Crystal, Symmetry, Functional, Shear modulus (VRH average) [GPa], VRH Young's modulus [GPa]
Ba2YNi4O8, Cmmm, MACE-MPA-0 (machine-learned potential), 54.64, 139.8